First-principles data

NiAs-type magnesium sulfide(20$\bar{2}$3) (P6$_3$/mmc, no. 194) by r2SCAN -> surface energy 0.80 J/m2
spinel cobalt chromite(310) by r2SCAN (remark: may be polar) -> surface energy 1.96 J/m2
FeWN2 (P63/mmc), (0001) surface by r2SCAN -> surface energy 2.19 J/m2
La$_2$AlRhO$_6$(121) (P2$_1$/m, no. 11) by r2SCAN -> surface energy 1.41 J/m2
Ga2Te2S (Cc), (110) surface by r2SCAN+rVV10 (remark: may be polar) -> surface energy 0.56 J/m2
double perovskite Ca$_2$GaTaO$_6$(010) by r2SCAN -> surface energy 1.39 J/m2
MnFe$_4$Ga(10$\bar{2}$) (P$\bar{1}$, no. 2) by r2SCAN -> surface energy 2.05 J/m2
Mg$_2$CdF$_6$(021) (Pbcn, no. 60) by r2SCAN+rVV10 -> surface energy 0.94 J/m2
InGaTeO$_6$(11$\bar{2}$0) (P321, no. 150) by r2SCAN -> surface energy 1.23 J/m2
Hg$_{10}$GeTcSe$_4$S$_8$(1$\bar{1}$0) (P1, no. 1) by r2SCAN+rVV10 -> surface energy 0.33 J/m2
Ga$_{13}$Al$_{14}$Ge$_2$As$_{27}$(10$\bar{1}$7) (R3, no. 146) by r2SCAN (remark: may be polar) -> surface energy 1.00 J/m2
PdAlF5 (C2/c), (10-1) surface by r2SCAN -> surface energy 0.69 J/m2
Sm(HSeO$_3$)(SeO$_3$)·2H$_2$O(001) (P2$_1$2$_1$2$_1$, no. 19) by r2SCAN+rVV10 -> surface energy 0.22 J/m2
NaBi15O8F32 (P1), (001) surface by r2SCAN+rVV10 (remark: may be polar) -> surface energy 0.47 J/m2
UHfC2 (R-3m), (10-14) surface by r2SCAN -> surface energy 1.55 J/m2
Ti$_{15}$Sn$_4$WO$_{40}$(010) (P1, no. 1) by r2SCAN -> surface energy 1.20 J/m2